When TS2 of HF-mediated Ti-N bond scission in aqueous solution for the TiF$_{3}$-NHTi(OH)$_{3}$ cluster (oxidised Ti nitride surface model) (3 further explicit waters, etchant at 1 mol/L, a path on which the metal first binds the new group; at this point: Ti-N breaks) is calculated with B3LYP-D4/C-PCM, the Ti–N(leaving group) distance is 3.101 Å and the unsigned wavenumber of the imaginary mode is 84 cm^-1.